Computed values

Within HSE06, Ru on C's site in C (Fd-3m) (charge -1, spin 1/2, about C3v symmetry, nucleus: C with 4 C at 1.52 to 1.55 Å, 3.8 Å from the atom with the most spin, mean of 3 alike) is found to have an isotropic ¹³C hyperfine coupling a of 43.2 MHz, an axial ¹³C hyperfine coupling b (A∥ = a + 2b) of 2.19 MHz, a net spin on the atom (in its Voronoi cell) of 0.024 electrons, a net s spin on the atom (in its PAW sphere) of 0.006 electrons and a net p spin on the atom (in its PAW sphere) of 0.011 electrons. Within PBEsol on HSE06 geometries, the point defect Mo_Si in 4H-SiC (4H polytype, charge +1, spin 1/2, on the quasi-cubic site of Si, about Cs symmetry, nucleus: C with 4 Si at 1.87 to 1.89 Å, 4.37 Å from the atom with the most spin, mean of 2 alike) (remark: a mean over unlike nuclei or directions) is found to have an isotropic ¹³C hyperfine coupling a of 3.28 MHz, an axial ¹³C hyperfine coupling b (A∥ = a + 2b) of 0.41 MHz and a net spin on the atom (in its Voronoi cell) of 0.003 electrons.